HSEsol run on Zn4CaGe3 (P4/mmm), neutral missing calcium atom, 32-atom cell finished: density of states within about 0.4 eV of the Fermi level = 0.178 states/eV per atom
SOGGA run on Ag4PdSr (F-43m) finished: density of states within about 0.4 eV of the Fermi level = 0.306 states/eV per atom